Simulation summary

LAK run on BaSrZrPbO6 (space group #216) finished: effective mass of electrons = 0.37 m_e